Computed values

Within DFT (r2SCAN), an O vacancy near the interface of amorphous Al2O3 on amorphous SiO2 (4.5 Å into the amorphous SiO2 from interface 2, at a site bonded to 2 Si) (remark: one site in one model; a metastable level in HSE06; the same calculation in HSE06 missed its lab check) is found to have a thermodynamic charge-state transition energy (+1/0) measured from the valence band top of amorphous Al2O3 of 2.21 eV.